When a complex of a hydrogen interstitial defect and a substitutional fluorine impurity at the oxygen site in ordered Hf0.5Zr0.5O2 (space group Pc, monoclinic) (polar orthorhombic phase, Hf and Zr in alternate (001) planes, charge +1, spin 1/2, on the O site with 1 Hf and 2 Zr at a mean 2.11 Å, about C1 symmetry, nucleus: Zr with 7 O at 2.07 to 2.21 Å, 3.34 Å from the atom with the most spin) is calculated with DD-PBE0 on HSE06 geometries (remark: hardly checked against measurements for such a metal; this charge is never the stable one; much of the isotropic part may be the PAW potential's error; the isotropic part is numerically unsure by about 3 MHz; the orbital term is left out, and may be large; the isotropic part lacks core polarization), the isotropic ⁹¹Zr hyperfine coupling a is 17.7 MHz.
We ran DD-PBE0 on HSE06 geometries on a substitutional carbon impurity at the oxygen site in monoclinic ZrO2 (space group P21/c, monoclinic) (charge +3, spin 1/2, on the O site with 3 Zr at a mean 2.09 Å, about C1 symmetry, nucleus: Zr with 6 O at 2.06 to 2.21 Å and 1 C at 2.33 Å, 2.33 Å from the atom with the most spin) (remark: the isotropic part is numerically unsure by about 3 MHz; the isotropic part lacks core polarization) and found that its isotropic ⁹¹Zr hyperfine coupling a is 1.03 MHz.